DFT results

vacuum-separated Hf₀.₅Zr₀.₅O₂ (011) slab containing 16 cation planes and constructed from the non-centrosymmetric orthorhombic structure (space group Pca2_1), polar c axis, layer-by-layer Hf/Zr ordering, no adsorbates / r2SCAN+rVV10 (remark: not checked against measurements; it may have no barrier to the lower form; only metastable) / spacing between cation layers 1 and 2 (counted from the polarization's positive face): 1.346 Å / spacing between cation layers 2 and 3 (counted from the polarization's positive face): 2.050 Å / spacing between cation layers 3 and 4 (counted from the polarization's positive face): 1.714 Å / spacing between cation layers 4 and 5 (counted from the polarization's positive face): 1.838 Å / spacing between cation layers 5 and 6 (counted from the polarization's positive face): 1.782 Å / spacing between cation layers 6 and 7 (counted from the polarization's positive face): 1.793 Å